{"compound": "ordered W0.5Mo0.5S2", "system": "atomically thin sheet, -1.5% uniaxial strain along a shortest lattice vector", "method": "PBE", "resulting in-plane strain in the transverse direction [%]": 0.338}
{"compound": "As2Se3", "system": "atomically thin sheet, +0.8% uniaxial strain along a shortest lattice vector", "method": "PBEsol", "resulting in-plane strain in the transverse direction [%]": -0.200}
{"compound": "ordered MoSe0.5S1.5", "system": "atomically thin sheet, +0.8% uniaxial strain along a shortest lattice vector", "method": "PBEsol", "resulting in-plane strain in the transverse direction [%]": -0.184}
{"compound": "Hf2ZrS2Se4", "system": "atomically thin sheet, +0.75% uniaxial strain in its plane, at right angles to a shortest lattice vector", "method": "r2SCAN", "resulting in-plane strain in the transverse direction [%]": -0.147}
{"compound": "ordered Sb2Se2.5S0.5", "system": "atomically thin sheet, +1.6% uniaxial strain in its plane, at right angles to a shortest lattice vector", "method": "PBEsol", "resulting in-plane strain in the transverse direction [%]": -0.193}
{"compound": "BiTaSe4", "system": "atomically thin sheet, -0.5% uniaxial strain in its plane, at right angles to a shortest lattice vector", "method": "PBE", "resulting in-plane strain in the transverse direction [%]": 0.181}
{"compound": "SnGeBi4Te8", "system": "atomically thin sheet, +3% uniaxial strain in its plane, at right angles to a shortest lattice vector", "method": "PBE", "resulting in-plane strain in the transverse direction [%]": -0.611}
{"compound": "TiSnS4", "system": "atomically thin sheet, +3% uniaxial strain along a shortest lattice vector", "method": "PBE", "resulting in-plane strain in the transverse direction [%]": -0.823}
{"compound": "ordered W0.5Mo0.5Te2", "system": "atomically thin sheet, +6% uniaxial strain along a shortest lattice vector", "method": "PBE", "resulting in-plane strain in the transverse direction [%]": -1.503}
{"compound": "CrSBr", "system": "sheet, -1.2% uniaxial strain in its plane, at right angles to a shortest lattice vector", "method": "r2SCAN", "resulting in-plane strain in the transverse direction [%]": 0.138}
{"compound": "FeTaSe4", "system": "atomically thin sheet, +1.2% uniaxial strain along a shortest lattice vector", "method": "PBE", "resulting in-plane strain in the transverse direction [%]": -0.323}
{"compound": "CaCdCl4", "system": "atomically thin sheet, +3% uniaxial strain in its plane, at right angles to a shortest lattice vector", "method": "PBE", "resulting in-plane strain in the transverse direction [%]": -0.756}
{"compound": "Sb2O2ClBr", "system": "sheet, +1.2% uniaxial strain in its plane, at right angles to a shortest lattice vector", "method": "PBEsol", "resulting in-plane strain in the transverse direction [%]": -0.562}
{"compound": "VSnS4", "system": "atomically thin sheet, -2% uniaxial strain in its plane, at right angles to a shortest lattice vector", "method": "PBEsol", "resulting in-plane strain in the transverse direction [%]": 0.603}
{"compound": "ordered W0.5Mo0.5Se2", "system": "atomically thin sheet, +3.6% uniaxial strain in its plane, at right angles to a shortest lattice vector", "method": "PBEsol", "resulting in-plane strain in the transverse direction [%]": -0.614}
{"compound": "BO2N", "system": "atomically thin sheet, +1% uniaxial strain in its plane, at right angles to a shortest lattice vector", "method": "PBEsol", "resulting in-plane strain in the transverse direction [%]": -0.003}